DFT results

With RPBE, we obtain for a lone iridium atom adsorbed on the (110) plane of its own fcc crystal (Ir) (ideal bulk termination) (remark: not checked against measurements) a bulk-referenced formation energy of 0.55 eV.

With rev-vdW-DF2, we obtain for CH3N(CH2)NH2 adsorbed on the Ru (0001) facet (remark: this method missed its lab check) a formation energy referenced to gas-phase CH4, NH3 and H2 of 1.70 eV.